Computed values

| formula | symmetry | system | functional | calculated Eg [eV] |
|---|---|---|---|---|
| HgCd3Se2Te2 | P3m1, trigonal | - | r2SCANh | 0.63 |
| HfTiGe2O8 | I-4, tetragonal | under biaxial strain of -0.8% in the (001) plane | hybrid DFT (HSE06) | 4.38 |